formula & space group & case & theory & remark & result \\
\hline
ZrSnPt3Se10 (zirconium tin platinum selenide) & P3m1 & 6 GPa & r²SCAN+rVV10+SOC & - & average DOS within approximately ±0.4 eV of the Fermi level 0.155 states/eV per atom \\
CdMg5S5Se & P3m1 & - & r²SCAN-L & - & average volume per atom 23 Å³/atom \\
Sc2AlF9 (scandium aluminum fluoride) & P-3m1 & under biaxial strain of -0.8% in the (0001) plane & DFT-LDA & - & average volume per atom 14 Å³/atom \\
Ba4AsI5 & C2/m & - & rev-vdW-DF2 & - & conduction-band effective mass 0.47 mₑ \\
Sc4Al3N7 & R3m & - & DFT-LDA & doubtful: it includes the strain energy of another functional's geometry & formation energy per atom -1.9 eV per atom \\
Ge2AsPSe2 & P-1 & - & DFT-LDA & doubtful: it includes the strain energy of another functional's geometry & formation energy per atom -0.1 eV per atom \\
Hf3TiAl2C2 (hafnium titanium aluminum carbide) & P3m1 & - & r2SCAN meta-GGA & - & ρ_calc 8.628 g cm⁻³; mean distance to the closest neighbouring atom 2.400 Å; lattice parameter a 3.218 Å; c 14.19 Å; Ti-site bond length averaged over the 3 nearest neighbours 2.154 Å \\
intermetallic LaZr3 & P-6m2 & - & DFT (PBEsol) & - & formation energy per atom 0.1 eV per atom \\
intermetallic Hf2GaBi3 & P-4m2 & 3 GPa & optB88-vdW & - & average volume per atom 24 Å³/atom \\
intermetallic IrIn6 & P4/mmm & 4 GPa & HISS & - & calculated VBM–CBM gap 0.0 eV \\
Rb3SbF6 & R3 & - & HSE06+BSE & - & Eb (lowest direct exciton) 1.857 eV; lowest bright exciton energy 4.047 eV; real part of the complex refractive index at 589 nm with excitonic effects 1.632 \\
Na2AgTlBr2Cl4 & P1 & - & r²SCAN+SOC & - & formation energy per atom -1.3 eV per atom \\
Pb2HgSn3Se6 (lead mercury tin selenide) & C2/m & [010] axis strained uniaxially by -1% & DFT (PBEsol) & - & average volume per atom 26 Å³/atom \\
RbZn2BO3Br2 & R32 & - & DFT-LDA & - & formation energy per atom -2.0 eV per atom \\
CsLaO2 (cesium lanthanum oxide) & R3m & - & r2SCAN meta-GGA & - & formation energy per atom -2.8 eV per atom \\
intermetallic IrAgSn4 & P4/mmm & - & r²SCAN+SOC & - & average DOS within approximately ±0.4 eV of the Fermi level 0.402 states/eV per atom \\
InBNAs & Amm2 & - & optB88-vdW & - & average volume per atom 20 Å³/atom \\
NaICl2 & C2/c & under biaxial strain of -1% in the (001) plane & WC & - & strain energy 0.528 meV atom⁻¹; mean in-plane normal stress in the tension-positive convention -0.165 GPa \\
Sb2Te5 & Fdd2 & - & DFT (PBEsol) & - & average volume per atom 39 Å³/atom \\
Ti6AlSn & P4/mmm & - & PET-OMAD-S (machine-learned potential) & - & formation energy per atom -0.3 eV per atom \\
P2Se & P21/m & under biaxial strain of +1.5% in the (001) plane & r²SCAN+D3(BJ) & - & strain energy 3.866 meV atom⁻¹; mean in-plane normal stress in the tension-positive convention 1.885 GPa \\
intermetallic CaMgCu & I4mm & - & SCAN & - & average volume per atom 22 Å³/atom \\
Al4PN3 & P-43m & - & DFT (PBEsol) & doubtful & orientation-averaged phonon thermal conductivity at 300 K 62.96 W/m·K; lattice thermal conductivity (κxx + κyy + κzz)/3 at 300 K with one isotope per element 62.98 W/m·K \\
ScSbO4 & P21/c & - & DFT (PBEsol) & - & conduction-band effective mass 0.46 mₑ \\
IrPtSn4 & P4/mmm & -0.8% biaxial strain in the (001) plane & DFT-LDA & - & calculated VBM–CBM gap 0.0 eV \\
Cd2Mg2SeS3 & C2 & - & GLLB-SC & - & directional harmonic mean hole mass ⟨1/mh*⟩⁻¹ 0.601 mₑ \\
B2NP & Pmc21 & - & PET-MAD-S 1.6+D3(BJ) (machine-learned potential) & without LO-TO splitting & highest optical phonon frequency at Γ 952 cm^-1 \\
Al2BP2As & I-4m2 & -0.8% biaxial strain in the (001) plane & PBEsol on HSE06 bands with spin–orbit coupling & - & mean mobility of electrons over crystal directions at 300 K 451.4 cm2/V·s; average electron mobility in the strained plane at 300 K 629.9 cm2/V·s; μe at 300 K (⊥ strained plane) 94.58 cm2/V·s; μh (300 K, directional average) 431.1 cm2/V·s; 300 K average hole mobility in the plane of the applied strain 449.0 cm2/V·s; hole drift mobility perpendicular to the plane of strain (T = 300 K) 395.3 cm2/V·s \\
In3SbTe2 & Immm & - & OFR2 & doubtful: it includes the strain energy of another functional's geometry & formation energy per atom -0.3 eV per atom \\
Ta2NbCN2 & Pm & +1.5% shear deformation between [100] and [010] & HISS+SOC & - & calculated VBM–CBM gap 0.0 eV \\
Cd4MgZnSe5Te & Cm & -3% biaxial strain in the (001) plane & HSE06 hybrid DFT & - & calculated VBM–CBM gap 1.6 eV \\
Sc2InN3 & Immm & at 5 GPa & r2SCAN meta-GGA & - & lattice parameter a 3.213 Å; lattice parameter b 4.531 Å; c 9.567 Å; ρ_calc 5.883 g cm⁻³; mean distance to the closest neighbouring atom 2.227 Å; minimum first-shell coordination distance d_min of Sc 2.208 Å \\